Ni3Ca2P (R-3m) | PET-OMat-S (machine-learned potential) | lowest optical phonon at the zone centre (negative if imaginary): 106.5 cm⁻¹